{"formula": "surface-hydroxylated (-111)-oriented monoclinic HfO2 carrying 2.3 terminally bound and 2.3 bridged OH per nm²", "case": "reaction Ru(tmm)(CO)3 → RuC7H6O3* (in which the surface's O-H bond parts; Ru(tmm)(CO)3 = tricarbonyl(trimethylenemethane)ruthenium) at a full inhibitor layer of (dimethylamino)trimethylsilane (bound by SiMe3(NMe2) + H* → SiC3H9* + C2H7N; 3.1 per nm²), lateral cell area: 1.31 nm²", "xc": "r2SCAN+rVV10", "Bader charge of the reacting O atom at the transition state [e]": -1.24, "Bader charge of the reacting H atom at the transition state [e]": 0.64, "Bader charge of the reacting C atom at the transition state [e]": 1.16}